Computed values

Task: estimate the r²SCAN result for Lu5IrBi2 (space group I4/mcm).
Answer: max. atomic moment 0.23 μB, net magnetization 0.00 T, abs(P(E_F)) 0.0 % and energetic preference for ferromagnetism over the lowest-lying alternative ordering -42 meV per magnetic atom

Task: estimate the r²SCAN+rVV10 result for HgReCl6 (space group #5).
Answer: max. atomic moment 1.75 μB, net magnetization 0.00 T and energetic preference for ferromagnetism over the lowest-lying alternative ordering -40 meV per magnetic atom

Task: estimate the r²SCAN result for NiMn2F6 (space group #162).
Answer: max. atomic moment 4.22 μB, net magnetization 0.87 T and energetic preference for ferromagnetism over the lowest-lying alternative ordering -56 meV per magnetic atom

Q: What does HSE06 give for Li4Fe3MoO8 (space group #160)?
A: The max. atomic moment is 3.86 μB, the net magnetization is 0.96 T and the energetic preference for ferromagnetism over the lowest-lying alternative ordering is 4 meV per magnetic atom.